Calculated properties

We ran DFT-r2SCAN on Y2Ir2Ga intermetallic in Immm and found that its iridium electric field gradient (Vzz) is -37.3 ×10²¹ V/m², its quadrupole asymmetry parameter for iridium is 0.79, its unsigned quadrupole coupling constant (QCC) of Ir is 737 MHz and its highest pure quadrupole resonance frequency of iridium is 405 MHz.
When Cs2HgZn2Br6 in P-1 is calculated with r2SCAN+rVV10, the mercury electric field gradient (Vzz) is -5.50 ×10²¹ V/m² and the quadrupole asymmetry parameter for mercury is 0.66.